a-GeSe2, one H2O molecule, one amorphous cell, at the diffusion path's bottleneck, nearest atom 2.05 Å from its center in the gas-free matrix, minimum penetrant–matrix distance H–Se 2.26 Å by rev-vdW-DF2 on r2SCAN+rVV10 geometries (remark: not checked against measurements; a learned potential made the glass; a lower path may be missing) → permeation barrier (highest point on the lowest-barrier path through the glass, relative to the free gas) 0.13 eV, overall diffusion barrier along the optimal minimum-energy path (MEP) through the glass, referenced to the lowest-energy site 0.63 eV
a-Ga2O3, one Ar atom, at one cell's bottleneck, in a ring of 5 Ga and 5 O atoms, centred 1.67 Å from the nearest atom of the undisturbed glass, closest contact Ar to O 2.36 Å by r2SCAN on r2SCAN+rVV10 geometries (remark: not checked against measurements; a learned potential made the glass; bonds of the glass change; a lower path may be missing; the top is approximate, as no saddle converged) → permeation barrier (highest point on the lowest-barrier path through the glass, relative to the free gas) 5.02 eV, overall diffusion barrier along the optimal minimum-energy path (MEP) through the glass, referenced to the lowest-energy site 4.50 eV